Calculated properties

| Formula | Functional | Remark | Base-10 logarithm of the limiting high-pressure rate constant k∞ in cm³ molecule⁻¹ s⁻¹ at 100 °C | Base-10 logarithm of the limiting high-pressure rate constant k∞ in cm³ molecule⁻¹ s⁻¹ at 200 °C | Base-10 logarithm of the limiting high-pressure rate constant k∞ in cm³ molecule⁻¹ s⁻¹ at 300 °C | Base-10 logarithm of the limiting high-pressure rate constant k∞ in cm³ molecule⁻¹ s⁻¹ at 400 °C |
|---|---|---|---|---|---|---|
| protolytic elimination of HCl from AlHCl2 + H2 to form AlH2Cl in the gas phase | transition-state theory with Eckart tunneling on PBE0-D3(BJ)//ωB97X-D3(BJ) | the same calculation in ωB97M-V missed its lab check on rates | -29.3 | -25.5 | -23.0 | -21.3 |
| reaction of Ta(N(CH3)2)5 with BH3 in the gas phase to give TaH(N(CH3)2)4 and BH2N(CH3)2 | transition-state theory with Eckart tunneling on r2SCAN-D4//ωB97X-D3(BJ) | not checked against measurements; in ωB97M-V at 300 °C it's limited by collisions, so only an upper bound; overstated, as the saddle lies below the reactants | -9.2 | -9.2 | -9.1 | -9.1 |